Within r2SCAN+rVV10, the reaction Si-O + CH3OH → Si-OCH3 + H-O of one molecule with one Si-O bond in amorphous Zn2SiO4 network (1.58 Å Si–O bond, the one site taken for a low TS, attacked Si neighbours 4 O, leaving O neighbours 1 Si and 1 Zn, 136° to the bond, IS with the molecule adjacent) (remark: a learned potential made the glass; other bonds change too) is found to have a Si–O distance (attacked atom to the molecule's O) of 4.59 angstrom, an O(molecule)–H(transferred) distance of 0.98 angstrom and an O(leaving)–H(transferred) distance of 4.48 angstrom.
The reaction Si-H + CH3OH → Si-OCH3 + H2 of one molecule with one Si-H bond in hydrogenated amorphous silicon carbide (SiC:H) with 42% H (modelled as Si40C44H60) (at one 1.5 Å bond picked for a low transition state and for a low product, with the attacked Si bonded to 1 H and 3 C, and the leaving H to 1 Si, in the product) was studied in r2SCAN+rVV10 (remark: the glass is a bond-switching model), where its Si–O distance (attacked atom to the molecule's O) equals 1.66 angstrom.